A C atom (in C2H5; bonded to 2 H and C, and to Al of the surface) of reacted ZnEt2 (split into C2H5Zn (on O) and C2H5 (on Al)) on Al2O3 (amorphous, 7.2 surface OH per nm²) (adsorption density 0.45 nm⁻²) was studied in r2SCAN on r2SCAN+rVV10 geometries (remark: one small patch, and a learned potential made the glass; the surface is metastable, as it has a lower form; other products may be lower), where its Bader atomic charge q(C) in the electronic ground state equals -0.59 e, its atoms-in-molecules (AIM) charge on C with the core vacancy present and its charge counted equals -1.28 e and its Bader electron gain ΔN of the adsorbate in response to core ionization (overestimates the transferred charge) equals 0.17.
A C atom (bonded to H, 2 C and Mg, and to Ru of the surface) of intact adsorbed MgCp2 on Ru(0001)-(2×2) with 0.25 ML of O in hcp sites (adsorption density 0.99 nm⁻²) was studied in r2SCAN on r2SCAN+rVV10 geometries (remark: partly dissociated, with a bond stretched by over 18%), where its Bader atomic charge q(C) in the electronic ground state equals -0.27 e, its atoms-in-molecules (AIM) charge on C with the core vacancy present and its charge counted equals -1.29 e and its Bader electron gain ΔN of the adsorbate in response to core ionization (overestimates the transferred charge) equals 0.51.
Within r2SCAN on r2SCAN+rVV10 geometries, a C atom (in C9H17N2O3Zr; bonded to 3 H and N; one of 3 alike) of the adsorbed product of the step O-Zr(C5H5)(NMe2)2* + O3 → O-Zr(C5H5)(NMe2)(NMeCH2-OOOH)* (earlier: ZrCp(NMe2)3 binds at O-H and loses NMe2 as HNMe2) on α-cristobalite SiO2 (101) with silanol number αOH = 4.9 nm⁻² (single silanols) (adsorption density 0.61 nm⁻²) (remark: the product may have lower forms) is found to have a Bader atomic charge q(C) in the electronic ground state of 0.35 e, an atoms-in-molecules (AIM) charge on C with the core vacancy present and its charge counted of -0.79 e, a Bader electron gain ΔN of the adsorbate in response to core ionization (overestimates the transferred charge) of 0.11 and a range of initial-state C 1s core-level shifts among like atoms (max − min) of 0.14 eV.
A C atom (in C6H13S; bonded to 3 H and C) of reacted HexSH (split into C6H13S (on Mo) and H (on Mo)) on Mo(110) slab with a p(2×1) array of O adatoms in threefold-coordinated hollows (½ monolayer) (adsorption density 0.89 nm⁻²) was studied in r2SCAN on r2SCAN+rVV10 geometries (remark: other products may be lower), where its Bader atomic charge q(C) in the electronic ground state equals -0.01 e.